Calculated properties

| Formula | Symmetry | System | Theory | Remark | Result |
|---|---|---|---|---|---|
| rhombohedral Al4C3 | - | aluminum-site sodium (1-fold site), doped with 6.25% sodium | r2SCAN | doubtful: the moment doesn't fit the electron count, so bands are partly filled on this k-mesh | total spin magnetic moment of the cell 1.262 Bohr magnetons; maximum atom-resolved spin moment 0.465 Bohr magnetons |
| Ga4BNP4 | R3m | Mg substituting for Ga (site 4 of 4), 1 in 12 | vdW-DF2 | - | calculated max. energy gap near EF 0.928 eV; calculated HOMO-LUMO gap 0.000 eV |
| Al5Ga3Ge4O20 | P1 | - | MACE-MPA-0 (machine-learned potential) | - | G_VRH 66.51 GPa; VRH Young's modulus 168.4 GPa; maximum zone-centre vibrational frequency of the computational cell 900.7 1/cm; formation energy referenced to the Pnnm phases of Ga2GeO5 and Al2GeO5 2.081 meV/atom; Poisson's ratio νH in the Hill approximation 0.266; polycrystalline longitudinal elastic wave velocity vl 7.153 km/s |
| Ba | - | thin (0001)-oriented layer, ~14 Å thick, outermost Ba replaced by Sr | MS-PBEl | - | E_vac − EF 2.42 eV |
| Mg12Ag2AlGa | Cmmm, orthorhombic | - | PET-OMat-S (machine-learned potential) | - | transverse sound velocity vt of the polycrystalline aggregate 2.330 km/s; ΘD (elastic) 281.5 K |
| delta′-Ti2N | I41/amd | (101) surface, 11.2 Å film | r2SCAN | - | mean nearest-neighbour (NN) spacing 2.012 angstrom; film thickness t from the outermost nuclear positions 9.895 angstrom; closest atom–atom distance 1.898 angstrom |
| HfNbCoSi2 | C2/m | - | r2SCAN+rVV10 | - | E_form -0.77 eV/atom |
| MgGaAs | C2, monoclinic | - | PBEsol | - | V/N 22.2 A^3/atom |
| Ru3Rh | P-6m2 | Ag substituting for Ru (site 3 of 5), 11.1% Ag | rev-vdW-DF2 | - | density of electronic states g(E) within roughly 0.4 eV on either side of the Fermi level 0.977 states/eV per atom |
| orthorhombic ZnSiN2 | Pna2_1, orthorhombic | silicon-site nickel, sublattice concentration 1/8 | r2SCAN | - | lattice parameter a 5.269 angstrom; b lattice parameter 6.242 angstrom; unit-cell parameter c 5.052 angstrom; ⟨dNN⟩ (dopant site, 4-fold coordination) 1.866 angstrom; ΔV_atom/V_atom 1.067 % |
| MnRhNiGa | F-43m, cubic | (1 1 0)-oriented surface, t_film = 6.2 Å | r2SCAN+rVV10 | - | net magnetization 1.19 μB per atom |
| La3Pd4 | R-3, rhombohedral | - | vdW-DF2 | - | density of electronic states g(E) within roughly 0.4 eV on either side of the Fermi level 0.619 states/eV per atom |